Crystal, Space group, System, Method, Remark, Result
SnAs2Se2Te2, I-4m2, -, PET-OMat-S (machine-learned potential), -, lowest optical phonon frequency at Γ (imaginary shown as negative) -167.8 1/cm
Sc₂MnIr₃, "P3̄m1, no. 164", -, PET-OMat-S (machine-learned potential), -, lowest optical phonon frequency at Γ (imaginary shown as negative) 111.5 1/cm
V₄CrNi₃, "P4/mmm, no. 123", -, PET-OMat-S (machine-learned potential), -, lowest optical phonon frequency at Γ (imaginary shown as negative) 75.97 1/cm
C₂₀H₂₀F₆O₄PS₁₂, "P1̄, no. 2", at 3 GPa, r2SCAN+D3(BJ), -, lowest optical phonon frequency at Γ (imaginary shown as negative) 42.74 1/cm
K₂TeCl₄Br₂, "I4/mmm, no. 139", -, PET-OMAD-S (machine-learned potential), -, lowest optical phonon frequency at Γ (imaginary shown as negative) -51.57 1/cm
Fr₃HF₂, "P3̄m1, no. 164", -, DFT (PBEsol), -, lowest optical phonon frequency at Γ (imaginary shown as negative) 27.85 1/cm; ε∞ (isotropic average) 2.945; static refractive index n(0) averaged over directions 1.716; optical birefringence (extraordinary minus ordinary) 0.005
LiAuSe, "Cmcm, no. 63", -, BEEF-vdW, doubtful: it relaxed to a cell whose proportions differ from the given one's by over 8%, lowest optical phonon frequency at Γ (imaginary shown as negative) -48.39 1/cm
Hf₃Mn₂Ag, "P4/mmm, no. 123", -, DFT-LDA, -, lowest optical phonon frequency at Γ (imaginary shown as negative) 54.20 1/cm
Fe4Co3, I4/mmm, -, MEAM (force field), -, lowest optical phonon frequency at Γ (imaginary shown as negative) 137.3 1/cm
Li2TlAsI6, R-3, -, DFT (PBEsol), -, lowest optical phonon frequency at Γ (imaginary shown as negative) 33.63 1/cm
C6H8N2O2, P21/c, at 3 GPa, rVV10, -, lowest optical phonon frequency at Γ (imaginary shown as negative) 66.91 1/cm
GeBi₂Te₄, "I4̄m2, no. 119", -, GFN1-xTB (tight binding), -, lowest optical phonon frequency at Γ (imaginary shown as negative) -187.6 1/cm
CTe₂ (carbon ditelluride), "Cmce, no. 64", -, r2SCAN+D3(BJ), -, lowest optical phonon frequency at Γ (imaginary shown as negative) 28.18 1/cm
TaNbFe, "Fmmm, no. 69", -, SevenNet-l3i5 (machine-learned potential), -, lowest optical phonon frequency at Γ (imaginary shown as negative) 46.16 1/cm
ScInAl2N4, P3m1, -3% uniaxial strain along [0001], DFT (PBEsol), -, lowest optical phonon frequency at Γ (imaginary shown as negative) 87.77 1/cm; ε∞ (isotropic average) 5.905; static refractive index n(0) averaged over directions 2.430
Ca₄PtAg, "C2/c, no. 15", -, PET-OMat-S (machine-learned potential), -, lowest optical phonon frequency at Γ (imaginary shown as negative) 33.96 1/cm
ordered Ta₀.₁Nb₀.₉, "P4/mmm, no. 123", -, GFN1-xTB (tight binding), -, lowest optical phonon frequency at Γ (imaginary shown as negative) 41.73 1/cm
Ru₂CuNiAl₄, "P4mm, no. 99", -, DFT (PBEsol), -, lowest optical phonon frequency at Γ (imaginary shown as negative) 103.7 1/cm
LiAg₂NbSe₄, "P4̄2m, no. 111", -, AM05, -, lowest optical phonon frequency at Γ (imaginary shown as negative) 44.13 1/cm
CaScSb₂, "I4/mmm, no. 139", -, r2SCAN meta-GGA, -, lowest optical phonon frequency at Γ (imaginary shown as negative) -65.41 1/cm
C12H14MnN4O14, P-1, at 1 GPa, rVV10, doubtful, lowest optical phonon frequency at Γ (imaginary shown as negative) 65.04 1/cm
TaMnPt₆, "P4/mmm, no. 123", -, rVV10, -, lowest optical phonon frequency at Γ (imaginary shown as negative) 76.86 1/cm
ZrGeO4, C2/m, -, SevenNet-0+D3(BJ) (machine-learned potential), -, lowest optical phonon frequency at Γ (imaginary shown as negative) 84.00 1/cm
Pt₂Cu₃Al₅, "P4/mmm, no. 123", -, EAM (force field), doubtful: it relaxed to a cell whose proportions differ from the given one's by over 8%, lowest optical phonon frequency at Γ (imaginary shown as negative) 46.54 1/cm